First-principles data

Calculations on YScCu2 [P4/mmm] with PET-MAD-S 1.6 (machine-learned potential) yield a shear modulus (Hill average) of 37.65 GPa, a Young's modulus (Hill average) of 96.97 GPa and an energy of mixing from YCu and ScCu in the Pm-3m structure of 26.52 meV/atom.
With SevenNet-l3i5+D3(BJ) (machine-learned potential), we obtain for W3MoS6Se2 [Cm] a shear modulus (Hill average) of 29.55 GPa, a Young's modulus (Hill average) of 76.43 GPa and a Poisson's ratio (Hill average) of 0.293.
Calculations on Al3N2P [Imm2] with GGA-PBE yield a shear modulus (Hill average) of 81.36 GPa, a Young's modulus (Hill average) of 204.2 GPa, a Poisson's ratio (Hill average) of 0.255, a Vickers hardness (empirical estimate) of 12.29 GPa, a longitudinal speed of sound in a polycrystal of 9.225 km/s and a transverse speed of sound in a polycrystal of 5.292 km/s.
With PET-MAD-S 1.6+D3(BJ) (machine-learned potential), we obtain for Mg2Cd2S2TeSe [Pm] a shear modulus (Hill average) of 16.15 GPa, a Young's modulus (Hill average) of 43.77 GPa, a highest zone-centre vibration of the computed cell of 363.2 cm⁻¹, an energy of mixing from Cd4S2TeSe and Mg4S2TeSe in the Pm structure of -0.444 meV/atom, a Poisson's ratio (Hill average) of 0.355 and a longitudinal speed of sound in a polycrystal of 4.124 km/s.
With MACE-MPA-0 (machine-learned potential), we obtain for Ta3V3AsP5 [Cm] a shear modulus (Hill average) of 121.9 GPa, a Young's modulus (Hill average) of 301.9 GPa and a highest zone-centre vibration of the computed cell of 371.8 cm⁻¹.
Calculations on Zr4Ni7Ge6 [Im-3m] with SevenNet-l3i5 (machine-learned potential) yield a shear modulus (Hill average) of 59.59 GPa, a Young's modulus (Hill average) of 158.4 GPa, an elastic constant C11 of 234.3 GPa, an elastic constant C12 of 114.9 GPa, an elastic constant C44 of 59.50 GPa and a highest zone-centre vibration of the computed cell of 259.6 cm⁻¹.
With PET-OMat-S (machine-learned potential), we obtain for Fe4Sb3AsS4 [P1] a shear modulus (Hill average) of 86.77 GPa, a Young's modulus (Hill average) of 217.2 GPa, a highest zone-centre vibration of the computed cell of 431.1 cm⁻¹, an energy of mixing from FeSbS and FeAsS in the P21/c structure of 15.31 meV/atom, a Poisson's ratio (Hill average) of 0.252 and a longitudinal speed of sound in a polycrystal of 6.202 km/s.
With PET-OMat-S (machine-learned potential), we obtain for RuFe2Ni [P4/mmm] a shear modulus (Hill average) of 52.92 GPa, a Young's modulus (Hill average) of 143.2 GPa, an elastic constant C11 of 195.2 GPa, an elastic constant C12 of 170.1 GPa, an elastic constant C13 of 134.3 GPa and an elastic constant C33 of 201.9 GPa.
With GGA-PBE, we obtain for AuAlC2N4 [C2/m] a shear modulus (Hill average) of 42.39 GPa, a Young's modulus (Hill average) of 109.7 GPa, a Poisson's ratio (Hill average) of 0.294, a longitudinal speed of sound in a polycrystal of 5.322 km/s and a transverse speed of sound in a polycrystal of 2.873 km/s.
Calculations on RuNiSi4 [C2/m] with PET-OMat-S (machine-learned potential) yield a shear modulus (Hill average) of 55.54 GPa and a Young's modulus (Hill average) of 149.1 GPa.
Calculations on MnCoSb4 [P2/m] with MACE-MPA-0 (machine-learned potential) yield a shear modulus (Hill average) of 45.16 GPa and a Young's modulus (Hill average) of 107.2 GPa.
With rigid-ion Morse (force field), we obtain for TiSnO4 [I-4m2] a shear modulus (Hill average) of 75.00 GPa, a Young's modulus (Hill average) of 197.3 GPa, an energy of mixing from SnO2 and TiO2 in the I41/amd structure of 12.22 meV/atom, a Poisson's ratio (Hill average) of 0.315, a longitudinal speed of sound in a polycrystal of 7.325 km/s and a transverse speed of sound in a polycrystal of 3.805 km/s.
With MACE-MPA-0 (machine-learned potential), we obtain for Ca2MgNi3H9 [P-3m1] a shear modulus (Hill average) of 50.93 GPa, a Young's modulus (Hill average) of 129.5 GPa, a highest zone-centre vibration of the computed cell of 1355 cm⁻¹, an energy of mixing from CaNiH3 and MgNiH3 in the R-3m structure of 3.552 meV/atom, a Poisson's ratio (Hill average) of 0.271 and a longitudinal speed of sound in a polycrystal of 6.525 km/s.
Calculations on TiTa2NbC4 [Cmmm] with MACE-MPA-0 (machine-learned potential) yield a shear modulus (Hill average) of 212.0 GPa, a Young's modulus (Hill average) of 525.7 GPa and a Poisson's ratio (Hill average) of 0.240.
With Stillinger-Weber (force field), we obtain for Zn4CdSSe2Te2 [Cm] a shear modulus (Hill average) of 32.29 GPa, a Young's modulus (Hill average) of 84.35 GPa, a highest zone-centre vibration of the computed cell of 420.7 cm⁻¹, an energy of mixing from Zn5SSe2Te2 and Cd5SSe2Te2 in the Cm structure of -5.988 meV/atom, a Poisson's ratio (Hill average) of 0.306 and a longitudinal speed of sound in a polycrystal of 4.644 km/s.
Calculations on Bi2Sb4Se6Te3 [C2/m] with PET-OMat-S+D3(BJ) (machine-learned potential) yield a shear modulus (Hill average) of 17.91 GPa, a Young's modulus (Hill average) of 46.01 GPa and a Poisson's ratio (Hill average) of 0.285.
With PET-OMat-S (machine-learned potential), we obtain for FePd2Co3Ni3 [P31m] a shear modulus (Hill average) of 90.08 GPa, a Young's modulus (Hill average) of 235.3 GPa, a highest zone-centre vibration of the computed cell of 272.3 cm⁻¹ and an energy of mixing from FeCoNi and PdCoNi in the P3m1 structure of -23.01 meV/atom.
Calculations on Hf4C3N [Pm-3m] with SevenNet-0 (machine-learned potential) yield a shear modulus (Hill average) of 143.6 GPa, a Young's modulus (Hill average) of 363.2 GPa, an energy of mixing from HfC and HfN in the Fm-3m structure of -39.44 meV/atom, a Poisson's ratio (Hill average) of 0.265, a longitudinal speed of sound in a polycrystal of 5.909 km/s and a transverse speed of sound in a polycrystal of 3.342 km/s.
Calculations on AlGaPAs [Pm] with GGA-PBEsol yield a shear modulus (Hill average) of 44.97 GPa, a Young's modulus (Hill average) of 113.2 GPa, an energy of mixing from Al2PAs and Ga2PAs in the Pmn21 structure of 4.083 meV/atom, a Poisson's ratio (Hill average) of 0.258, a Vickers hardness (empirical estimate) of 6.790 GPa and a longitudinal speed of sound in a polycrystal of 5.937 km/s.
With r²SCAN, we obtain for ZnCdO2 [P4/mmm] a shear modulus (Hill average) of 60.39 GPa, a Young's modulus (Hill average) of 161.5 GPa, an energy of mixing from CdO and ZnO in the Fm-3m structure of 116.6 meV/atom, a Poisson's ratio (Hill average) of 0.337, a longitudinal speed of sound in a polycrystal of 5.712 km/s and a transverse speed of sound in a polycrystal of 2.832 km/s.
With GGA-PBEsol, we obtain for AgTaS3 [Pnma] a shear modulus (Hill average) of 16.34 GPa, a Young's modulus (Hill average) of 42.80 GPa and a Poisson's ratio (Hill average) of 0.310.
With SevenNet-l3i5 (machine-learned potential), we obtain for Ir4PdPtNi2Si8 [Cm] a shear modulus (Hill average) of 38.05 GPa, a Young's modulus (Hill average) of 105.9 GPa, a highest zone-centre vibration of the computed cell of 387.8 cm⁻¹ and an energy of mixing from Ir2PtNiSi4 and Ir2PdNiSi4 in the Pm structure of -0.615 meV/atom.
With MACE-MPA-0 (machine-learned potential), we obtain for ZrSnGe2O8 [P-1] a shear modulus (Hill average) of 112.8 GPa, a Young's modulus (Hill average) of 287.1 GPa, a highest zone-centre vibration of the computed cell of 709.1 cm⁻¹, a Poisson's ratio (Hill average) of 0.273, a longitudinal speed of sound in a polycrystal of 7.493 km/s and a transverse speed of sound in a polycrystal of 4.188 km/s.
Calculations on Ba4Mg2In2SiGe3 [Fmm2] with PET-MAD-S 1.6 (machine-learned potential) yield a shear modulus (Hill average) of 28.11 GPa, a Young's modulus (Hill average) of 67.68 GPa, a highest zone-centre vibration of the computed cell of 341.6 cm⁻¹ and an energy of mixing from Ba2MgInGe2 and Ba2MgInSi2 in the Pmm2 structure of 1.191 meV/atom.
Experiment gives TiO2 (phase not stated) a Young's modulus of 288 GPa (polycrystal, 298 K). Experiment gives TiO2 (rutile, P42/mnm) a shear modulus of 112.04 GPa (single crystal, 298 K, Hill average from single-crystal constants, ultrasonic pulse). With r²SCAN, we obtain for anatase TiO2 [I41/amd] a shear modulus (Hill average) of 61.95 GPa, a Young's modulus (Hill average) of 168.4 GPa, an elastic constant C11 of 365.0 GPa, an elastic constant C12 of 158.5 GPa, an elastic constant C13 of 153.4 GPa and an elastic constant C33 of 210.6 GPa.
As measured, FeCoNi (Fm-3m) has a Young's modulus of 162 GPa (polycrystal) and a Poisson's ratio of 0.35 (polycrystal). As measured, FeCoNi (fcc, Fm-3m) has a shear modulus of 62.1 GPa. Calculations on FeCoNi [Imm2] with MEAM (force field) yield a shear modulus (Hill average) of 75.89 GPa, a Young's modulus (Hill average) of 202.1 GPa, a Poisson's ratio (Hill average) of 0.332, a longitudinal speed of sound in a polycrystal of 5.971 km/s, a transverse speed of sound in a polycrystal of 2.997 km/s and an elastic Debye temperature of 445.1 K.
With PET-OMat-S (machine-learned potential), we obtain for BaPbSn2S4 [C2/m] a shear modulus (Hill average) of 23.27 GPa, a Young's modulus (Hill average) of 57.77 GPa, a Poisson's ratio (Hill average) of 0.241, a longitudinal speed of sound in a polycrystal of 3.605 km/s, a transverse speed of sound in a polycrystal of 2.106 km/s and an elastic Debye temperature of 228.7 K.
With GGA-PBE, we obtain for Sn2SiGe3 [Cm] a shear modulus (Hill average) of 35.05 GPa, a Young's modulus (Hill average) of 86.25 GPa, a Poisson's ratio (Hill average) of 0.230, a Vickers hardness (empirical estimate) of 5.293 GPa, a longitudinal speed of sound in a polycrystal of 4.498 km/s and a transverse speed of sound in a polycrystal of 2.663 km/s.
Calculations on HfMoN2 [P-6m2] with PET-OMAD-S (machine-learned potential) yield a shear modulus (Hill average) of 125.2 GPa, a Young's modulus (Hill average) of 327.5 GPa, an elastic constant C11 of 439.1 GPa, an elastic constant C12 of 194.9 GPa, an elastic constant C13 of 209.4 GPa and an elastic constant C33 of 459.2 GPa.
Calculations on SnGeO4 [Pmmm] with r²SCAN yield a shear modulus (Hill average) of 112.1 GPa, a Young's modulus (Hill average) of 287.9 GPa, a Poisson's ratio (Hill average) of 0.284, a longitudinal speed of sound in a polycrystal of 7.544 km/s, a transverse speed of sound in a polycrystal of 4.141 km/s and an elastic Debye temperature of 621.6 K.
Calculations on PtAg3Cu4 [R3m] with PET-OMat-S (machine-learned potential) yield a shear modulus (Hill average) of 38.56 GPa, a Young's modulus (Hill average) of 105.0 GPa, an elastic constant C11 of 203.4 GPa, an elastic constant C12 of 103.3 GPa, an elastic constant C13 of 83.45 GPa and an elastic constant C33 of 192.1 GPa.
Calculations on In4PSb2As [Pm] with GGA-PBEsol (remark: doubtful) yield a shear modulus (Hill average) of 24.19 GPa, a Young's modulus (Hill average) of 62.51 GPa, a Poisson's ratio (Hill average) of 0.292, a Vickers hardness (empirical estimate) of 3.653 GPa, a longitudinal speed of sound in a polycrystal of 3.869 km/s and a transverse speed of sound in a polycrystal of 2.097 km/s.